Computed values

AgAlSiSe4 (I-4) by DFT-HSE06 => ion-clamped dielectric constant 6.10, refractive index n 2.47, birefringence magnitude 0.035, electronic zero-frequency reflectivity R(0) 0.180, electronic contribution to the polarizability 25.5 Å³ per formula unit
TcP$_{3}$ (Pnma, No. 62), free carriers (electrons) by r²SCAN+SOC (remark: The undoped crystal's own electrons and holes change the coefficient by 10 μV/K or more up to 10¹⁹ per cm³ at 600 K and up to 10²⁰ at 900 K, and the second set's often at heavier doping and lower temperature too. Those values hang on the gap, and on giving electrons and holes the same relaxation time. r2SCAN usually makes a gap too narrow. HSE06 gives these bands a gap of 0.90 eV) => thermoelectric power at 600 K and a carrier density of 1e+18 cm⁻³ -154 μV K⁻¹, thermoelectric power at 600 K and a carrier density of 1e+19 cm⁻³ -487 μV K⁻¹, thermoelectric power at 600 K and a carrier density of 1e+20 cm⁻³ -353 μV K⁻¹, thermoelectric power at 600 K and a carrier density of 1e+21 cm⁻³ -173 μV K⁻¹